Simulation summary

1. TlSe-type GaInSe<sub>2</sub>: PBEsol enthalpy of formation -0.50 eV/atom
2. tungsten (space group No. 229), Pt at a substitutional site, 1 in every 32 substituted: LDA density of states within about 0.4 eV of the Fermi energy 0.538 states/eV per atom